Simulation summary

compound, space group, case, functional, remark, result
beta-silicon nitride, "P6_3/m, no. 176", "carbon incorporated on the silicon sublattice complexed with titanium incorporated on the silicon sublattice, spin-polarized, total moment 0 μB at charge state 0 and 1 μB at charge state -1, not the lowest-energy structure but a metastable one at charge state 0", HSE06, -, E(−/0) - E_VBM 3.09 eV; E_CBM - E(−/0) 2.68 eV
cubic lanthanum oxide, -, interstitial tungsten, G₀W₀@r2SCAN + r2SCAN relaxation energies, "a lower state may be missing; spin-orbit coupling matters here, and is left out; less sure for a partly filled d or f shell; r2SCAN misplaces the host's 4f levels; the host's gap may be too narrow; not converged with the cell's size; not checked against measurements", E(0/+) - E_VBM 4.01 eV
zincblende gallium antimonide, -, strontium incorporated on the gallium sublattice, HSE06, "an unsure finite-size correction; not converged with the cell's size; spin-orbit coupling matters here, and is left out; a charge may not be stable; not checked against measurements", E(0/+) - E_VBM 0.09 eV; E_CBM - E(0/+) 0.79 eV
ferroelectric lithium niobate, -, interstitial silver, HSE06, a lower state may be missing; a less sure level; less sure for a partly filled d or f shell; the host's gap is unsure; the guest may have taken a host atom's site; this method missed its lab check, E(0/+) - E_VBM 4.48 eV; E_CBM - E(0/+) 0.65 eV
α-Al2O3, R-3c, "Li on Al's site, net spin 1 μB at charge -1 and 0 μB at charge -2", HSE06, -, E(2−/−) - E_VBM 1.46 eV; E_CBM - E(2−/−) 6.65 eV
ordered Hf0.5Zr0.5O2, "Pc, no. 7", "aluminum incorporated on the zirconium sublattice complexed with tungsten incorporated on the hafnium sublattice, ordered alloy, lowest-energy configuration for each charge state", r²SCAN, its two charges lie on unlike sites or axes; not checked against measurements, "E(0/+) - E_VBM 2.73 eV; pressure coefficient of the energy separation from the VBM up to the (+1/0) level -5 meV/GPa; pressure coefficient of the (+1/0) transition level relative to the conduction band, as depth below the CBM 18 meV/GPa"
monoclinic IGZO (InGaZnO4), "P2/m, no. 10", "nitrogen incorporated on the oxygen sublattice complexed with tin incorporated on the gallium sublattice, ordered cation arrangement, O site bonded to 2 Ga and 2 Zn at 2.03 Å on average, net magnetization 1 μB (q = +3), 0 μB (q = +2)", r²SCAN, one charge is never the lowest (negative U); the pair isn't bound at some charges; one charge would lose its carrier to a band; this method missed its lab check, E(2+/3+) - E_VBM -0.36 eV; E_CBM - E(2+/3+) 2.15 eV
zinc-blende GaAs, F-43m, "Te on As's site next to a vacancy of As, net spin 0 μB at charge +2 and 1 μB at charge +1", HSE06, one charge is never the lowest (negative U), E(+/2+) - E_VBM 0.65 eV; E_CBM - E(+/2+) 0.70 eV
bixbyite indium oxide, "Ia-3, no. 206", "carbon incorporated on the oxygen sublattice complexed with gallium incorporated on the indium sublattice, lowest-energy configuration for each charge state", DD-r2SCAN, not checked against measurements, "E(3+/4+) - E_VBM 2.60 eV; pressure coefficient of the energy separation from the VBM up to the (+4/+3) level -22 meV/GPa; pressure coefficient of the (+4/+3) transition level relative to the conduction band, as depth below the CBM 58 meV/GPa"
zircon (ZrSiO4), -, vanadium incorporated on the silicon sublattice, HSE06, less sure for a partly filled d or f shell; a charge may not be stable; the carriers may be the host's own; the host's gap may be too narrow; this method missed its lab check, E(2−/−) - E_VBM 6.29 eV; E_CBM - E(2−/−) 0.17 eV
monoclinic hafnium oxide, "P2_1/c, no. 14", "indium incorporated on the hafnium sublattice complexed with interstitial copper, lowest-energy configuration for each charge state", r²SCAN, not checked against measurements, "E(+/2+) - E_VBM 0.54 eV; pressure coefficient of the energy separation from the VBM up to the (+2/+1) level -1 meV/GPa; pressure coefficient of the (+2/+1) transition level relative to the conduction band, as depth below the CBM 6 meV/GPa"
antimonselite (antimony selenide), -, "platinum incorporated on the antimony sublattice, Wyckoff 4c, CN = 6 (Se), d_avg = 2.95 Å", DD-RSH-CAM, "spin-orbit coupling matters here, and is left out; less sure for a partly filled d or f shell; a charge may not be stable", E(−/3+) - E_VBM 0.30 eV; E_CBM - E(−/3+) 1.07 eV; E(3−/−) - E_VBM 1.23 eV; E_CBM - E(3−/−) 0.14 eV
tetragonal ordered Mg0.5Zn0.5Se, "P-4m2, no. 115", "tungsten incorporated on the zinc sublattice, chemically ordered alloy", r2SCAN+rVV10 with HSE06 band edges, "spin-orbit coupling matters here, and is left out; less sure for a partly filled d or f shell; the host's gap may be too narrow", E(+/2+) - E_VBM 1.42 eV; E_CBM - E(+/2+) 1.52 eV; E(0/+) - E_VBM 2.14 eV; E_CBM - E(0/+) 0.81 eV; E(−/0) - E_VBM 2.70 eV; E_CBM - E(−/0) 0.24 eV
galena (lead sulfide), "Fm-3m, no. 225", interstitial arsenic, r2SCAN+rVV10 with HSE06 band edges, "a lower state may be missing; spin-orbit coupling matters here, and is left out; this method missed its lab check", E(−/+) - E_VBM 0.42 eV; E_CBM - E(−/+) 0.38 eV
tetragonal SrTiO3, I4/mcm, "Ag on Ti's site, net spin 1 μB at charge 0 and 2 μB at charge -1", DD-r2SCAN, one charge is never the lowest (negative U); depends on the cell's size; may include a distortion of the host itself, E(−/0) - E_VBM 1.07 eV; E_CBM - E(−/0) 2.68 eV
alpha-quartz silica, -, "silicon monovacancy complexed with interstitial hydrogen, spin magnetic moments of 0 and 1 μB in charge states -1 and -2, respectively", DD-r2SCAN, one charge is never the lowest (negative U), E(2−/−) - E_VBM 6.04 eV; E_CBM - E(2−/−) 4.54 eV